We ran r2SCAN+rVV10 on an isolated Pt adatom at the A step of stepped Cu(111) (square microfacet) (remark: the adatom is metastable, as it's lower once it enters or rearranges the surface) and found that its nearest-neighbor Cu distance at the step foot is 2.47 angstrom, its Bader partial charge at the base of the step is -0.56 e and its size of the Hirshfeld local spin moment at the step foot is 0.00 μB.